BLYP run on monoclinic Cu₃InO₆ [C2/m, monoclinic] (remark: doubtful: the run may have ended in a false, metastable or unconverged electronic or spin state) finished: maximum spin magnetic moment on a single atom = 0.000 μ_B